Calculated properties

Formula, Symmetry, Functional, Result
KSn2Br5, I4/mcm, r2SCAN+rVV10, conduction-band density-of-states effective mass 1.0 mₑ; effective density of states in the conduction band at 300 K 2.7e+19 per cm³; spacing of the two lowest CBs 0.36 eV; hole effective mass mh* 1.8 mₑ; hole density-of-states effective mass 4.0 mₑ; effective density of states at the valence band edge at 300 K 2e+20 per cm³
LaNiAl, Pnma, r²SCAN, maximum ρλ over the transport axes 71.2 ×10⁻¹⁶ Ω m²
AuZn3, Pmmn, r²SCAN, width of the energy range where the principal components of Re ε differ in sign 0.00 eV; average imaginary part of the interband relative permittivity (800–2500 nm) 28
NiTaO4, P2/c, r2SCAN+U, cell volume per atom 10.4 Å³/atom
RbCdAsO4, P2_1/m, HSE06, calculated min. direct gap 4.37 eV; calculated electronic band gap Eg with SOC included 4.32 eV
Sc6MgRh5, Immm, r²SCAN, average Bader charge of Sc 1.51 e; average Bader charge of Mg 1.35 e; average Bader charge of Rh -2.08 e
Rb2NaGaI4, P2/m, r2SCAN+rVV10, cell volume per atom 40.9 Å³/atom
Cd2FeSbO6, R3, r2SCAN+U, Sb 5p orbital occupancy per atom 1.0; barycentre of the filled part of the Sb 5p band referenced to the valence band edge Ev -4.55 eV; O 2p orbital occupancy per atom 5.2; barycentre of the filled part of the O 2p band referenced to the valence band edge Ev -2.55 eV